{"formula": "K2SBr5Cl", "sg": "I4mm", "xc": "MS0", "remark": "doubtful: the cell and its end members may not have kept one structure", "ΔH_mix relative to K₂SCl₆ (Fm-3m) and K₂SBr₆ (Fm-3m) [meV/atom]": 3.243}